First-principles data

IrRu5CrTi [Amm2], at 16 GPa by r2SCAN meta-GGA → density of states within about 0.2 eV of the Fermi energy 0.929 states/eV per atom
Au3LaB [Pm-3m] by DFT (PBEsol) → density of states within about 0.2 eV of the Fermi energy 0.441 states/eV per atom, Hill shear modulus 20.07 GPa, isotropic Young's modulus in the Voigt–Reuss–Hill (VRH) scheme 57.22 GPa, C11 187.7 GPa, C12 97.35 GPa, C44 10.84 GPa